First-principles data

cubic Rb2NiCl6 (Fm-3m) by DFT (r2SCAN) -> ΔHf -1.42 eV/atom
orthorhombic Tm2TeS2 (Immm) by DFT-PBEsol -> ΔHf -1.87 eV/atom
LiCaBi (P-62m) by hybrid DFT (HSE06) -> ΔHf -0.93 eV/atom
hexagonal PbO (P63/m) by r²SCAN+rVV10 -> ΔHf -1.16 eV/atom; vs measured: PbO (phase not stated): formation enthalpy -219.2 kJ/mol (298 K)
rhombohedral LiScS2 (R-3m) by r²SCANh -> ΔHf -2.06 eV/atom
monoclinic Sr2Ni3Te2O12 (C2) by r²SCAN+U -> ΔHf -1.70 eV/atom
β′-MoO3 by r²SCAN+U -> ΔHf -1.90 eV/atom; vs measured: MoO3 (MoO3 type, Pnma): formation enthalpy -745.6 kJ/mol (298 K)
tetragonal NaBiMnO4 (P4/nmm) by r²SCAN+U -> ΔHf -1.63 eV/atom
Rb3Fe2S4 (P21/m) by DFT (r2SCAN) -> ΔHf -1.08 eV/atom
rhombohedral NaMoO2 (R-3m), no spin by DFT (r2SCAN) -> ΔHf -1.81 eV/atom
orthorhombic CeIr5Si2 (Immm) by DFT (r2SCAN) -> ΔHf -0.77 eV/atom
hexagonal FeNiSi (P63/mmc) by r²SCAN+rVV10 -> ΔHf -0.36 eV/atom